PBEsol + Landauer transport gives P at the Σ = 9 (221)[1-10] symmetric tilt grain boundary in fcc Ir (interstitial occupancy, solute areal density of 1.13×10¹⁴ cm⁻²) (remark: the same calculation in r2SCAN missed its lab check on pure metals' clean boundaries; may not be converged) a specific resistance added to the clean boundary's of 0.031 fΩ m², a specific resistance of 0.641 fΩ m², a mean electron reflection probability of 55.9 % and a Landauer conductance per area of 0.8715 ×10¹⁵ S/m².
LAK + Landauer transport gives hydrogen at a Σ7 (321)[-111] symmetrical tilt grain boundary in body-centered cubic molybdenum (interstitial occupancy, solute areal density of 5.38×10¹⁴ cm⁻²) (remark: the same calculation in r2SCAN missed its lab check on pure metals' clean boundaries; may not be converged) a specific resistance added to the clean boundary's of 0.053 fΩ m², a specific resistance of 0.855 fΩ m², a mean electron reflection probability of 49.5 % and a Landauer conductance per area of 0.5790 ×10¹⁵ S/m².